Calculated properties

At the rev-vdW-DF2 level, Ti(N(CH3)2)2Cl2 adsorbed on Si/Ti-terminated C54-TiSi2(131) (axes a < b < c) (remark: this method missed its lab check) shows an adsorption energy (negative if bound) of -3.30 eV and a formation energy (against Ti(s), CH4(g), NH3(g), HCl(g) and H2(g)) of -3.26 eV.
According to PW6B95-D3(BJ)//ωB97X-D3(BJ), the gas-phase ligand exchange Nb((CH3)3CN)(N(CH3)2)3 + SiH2I2 → Nb((CH3)3CN)(N(CH3)2)2I + SiH2IN(CH3)2 (remark: not checked against measurements) has a reaction enthalpy at 298 K of -93.8 kJ/mol.
According to HSE06, Si adsorbed on a freestanding phosphorene monolayer (remark: not checked against measurements) has a formation energy when neutral (from diamond-structure Si) of 1.85 eV.
At the optB88-vdW//rev-vdW-DF2 level, the elementary step SiH2CH3* → SiHCH3* + H* at the Si/Ti-terminated (0001) surface of Ti5Si3 (remark: the same calculation in rev-vdW-DF2 missed its lab check; the program warned about an electronic state) shows an activation barrier from the adsorbed reactant of 0.69 eV.
According to r2SCAN+rVV10, the reaction Si-O + H2S → Si-SH + H-O of one molecule with one Si-O bond in organosilicate glass (SiCOH) with CH3/Si = 1 (Si22C22O33H66 model) (selected typical bond: 1.63 Å, target Si coordination: 3 O and 1 C, leaving O coordination: 2 Si, bond angle at that O: 133°, reported for the reaction's final state) (remark: the glass is a bond-switching model) has a distance from the attacked Si to the leaving O of 3.29 Å, a distance from the attacked Si to the molecule's S of 2.14 Å, a distance from the molecule's S to the transferred H of 2.39 Å and a distance from the leaving O to the transferred H of 0.97 Å.
According to r²SCAN, an ordered alloy with Ta substituting for 1 of 16 Ru atoms in ruthenium (Ru) (#194) (electrically neutral P-6m2 cell of Ru15Ta, tensile test along [0001], fully relaxed apart from the imposed strain) (remark: run without spin, though a magnetic state lies lower at the highest stress) has a transverse strain (perpendicular to the load and to [2-1-10], at 1% tensile strain) of -0.2 %, a transverse strain (perpendicular to the load and to [2-1-10], at 2.5% tensile strain) of -0.6 %, a transverse strain (perpendicular to the load and to [2-1-10], at 5% tensile strain) of -1.0 %, a transverse strain (perpendicular to the load and to [2-1-10], at 7.5% tensile strain) of -1.4 %, a transverse strain (perpendicular to the load and to [2-1-10], at 8.8% tensile strain) of -1.6 % and a transverse strain (perpendicular to the load and to [2-1-10], at 10% tensile strain) of -1.8 %.
According to HSE06//r2SCAN+rVV10, rearranged F-containing amorphous SiO2 after adsorption of 4.1 HF/nm² (1.45 nm² surface cell) (remark: a rebuilt layer, which a real surface needn't reach; one patch of a glass that a learned potential made) has a lowest unoccupied level of the slab's upper half (relative to vacuum) of -2.27 eV.
At the optB88-vdW//rev-vdW-DF2 level, CF3C(O)O(ads) → CF2C(O)O(ads) + F(ads) on Ir(111) at an O precoverage of 5.8 nm⁻² (surface cell area 1.03 nm²) (remark: not checked against measurements) shows a reaction energy (each species adsorbed separately) of 0.63 eV.
According to RPBE on rescaled r2SCAN geometries, interstitial B (B_i) in vanadium disilicide (VSi2) (#180) (lowest-energy site, B coordinated by 4 Si and 4 V, B from B2H6 with H2 as by-product) (remark: not checked against measurements) has a solution energy (without zero-point energy) of 1.45 eV and a solution energy (with zero-point energy from r2SCAN) of 1.15 eV.
At the PBEsol level, AuSn (#194) (NiAs-type crystal, [2-1-10] shear loading on (0001), cell otherwise free to relax) shows a true shear stress (at 1.4% shear strain) of 0.43 GPa, a true shear stress (at 3.5% shear strain) of 1.04 GPa, a true shear stress (at 7% shear strain) of 1.96 GPa, a true shear stress (at 10.5% shear strain) of 2.91 GPa and a true shear stress (at 14% shear strain) of 3.72 GPa.
According to HSE06 at r2SCAN's lattice, a Be substitutional on In complexed with a P-on-In antisite (Be_In–P_In) in indium phosphide (InP) (charge -1, Cs symmetry, local vibrational mode: the 3rd highest of 13 found about its light atoms) (remark: further local modes may be missing; the cell may be too small) has a harmonic wavenumber (64-site cell, one k-point) of 461 cm-1.
At the ωB97X-D3(BJ) level, gaseous V(NtBu)F3⁻ (doublet, anion of: (tert-butylimido)trifluorovanadium) shows a Hirshfeld charge on the V atom of 0.42 e, a Hirshfeld charge on the tert-butylimido ligand of -0.41 e, a least positive Hirshfeld charge on one F atom of -0.34 e, a most positive Hirshfeld charge on one F atom of -0.33 e, a Hirshfeld spin population on the V atom of 1.01 and a Hirshfeld spin population on the tert-butylimido ligand of -0.10.